Calculated properties

Calculations on AuInTe2 [I-42d] with r2SCAN meta-GGA (remark: without LO-TO splitting) yield a maximum zone-center phonon frequency (no LO-TO splitting) of 164 1/cm.